Calculated properties

Calculations on the aqueous cleavage of the Si-Si bond of SiH3-SiH3 (a cluster model of silicon) by HF (no further explicit waters, etchant at 1 mol/L, direct path with no adduct) with r2SCAN-D4/SMD//B3LYP-D4 (remark: this method missed its lab check; the change with temperature is unreliable) yield a log10 of the Eyring rate per bond in s⁻¹ (80 °C, 1 mol/L of etchant) of -13.3.
Calculations on an O atom (bonded to 2 In and 2 Zn at 1.97 to 2.26 Å) in a-InGaZnO (In:Ga:Zn = 2:1:3) (quenched sample no. 5, free of defects) with r2SCAN with semicore states (remark: such values missed their lab check; a learned potential made the glass) yield a quadrupole coupling C_Q of ¹⁷O of 2.15 MHz.
Calculations on a wurtzite-type Al0.67Sc0.33N(0001) capacitor with Ti-terminated TiN(111) electrodes at zero bias (8 cation planes thick, ordered alloy with zigzag chains of the rarer cation, rock-salt TiN strained to fit the film, abrupt single-domain model, with Hf in place of all the outermost cations at its top interface, polarized toward the top interface) with PBEsol with a finer k-mesh on r2SCAN+rVV10 geometries (remark: the same calculation in HSE06 missed its lab check; the electrode is strained by up to 5.6%) yield an electron barrier (interface that the polarization points away from) of 0.33 eV, an electron barrier (interface that the polarization points toward) of 0.69 eV, a hole barrier (interface that the polarization points away from) of 2.42 eV and a hole barrier (interface that the polarization points toward) of 2.06 eV.
With PBEsol, we obtain for a 1T-HfS2-monolayer-supported Nb6 cluster (no reaction with the surface) (remark: the same calculation in r2SCAN+rVV10 missed its lab check; rests on an intact structure that is metastable against reacting with the surface) an energy of the heaped or upright form less the flat-lying form of -0.67 eV.
With PBEsol on r2SCAN geometries, we obtain for dissolved Mo in Pd2Si (space group P-62m) (rich limits set by the pure elements or spontaneous vacancies, ignoring other compounds) (remark: not checked against measurements; a lower, disordered structure isn't counted; this route is in doubt) an equilibrium activation energy of diffusion as an interstitial, from its most stable site (Pd-rich) of 3.03 eV and an equilibrium activation energy of diffusion as an interstitial, from its most stable site (Si-rich) of 3.79 eV.
Calculations on vacancy-mediated nickel diffusion in AlCTi2 (space group P6_3/mmc, no. 194) (substituting for Al, as a complex with a vacant Al site) with r2SCAN (remark: this method missed its lab check; a lower path may be missing; diffusion in real samples may be far faster) yield an activation energy of diffusion with equilibrium vacancies (against bulk Al) of 3.77 eV.
Calculations on Zr_Hf-Cu_i in monoclinic HfO2 (charge 0, spin 1/2, about C1 symmetry, nucleus: Zr with 7 O at 2.10 to 2.32 Å and 1 Cu at 2.55 Å, part of the defect and with the most spin) with PBEsol on HSE06 geometries (remark: this charge is never the stable one) yield a net spin on the atom (in its Voronoi cell) of 0.204 electrons.
With r2SCAN+rVV10//rev-vdW-DF2, we obtain for the surface step H2* + Cl* → HCl* + H* on the mixed Al/Co-terminated CoAl(110) surface carrying 7.7 preadsorbed Cl per nm² (in-plane cell area 0.91 nm²) (remark: the same calculation in rev-vdW-DF2 missed its lab check on clean surfaces' barriers; it may split as it lands; the energy of spin polarization is rev-vdW-DF2's; DFT didn't follow the whole path; the slab's lower magnetic state isn't used) an activation barrier from the separately adsorbed reactants of 0.69 eV.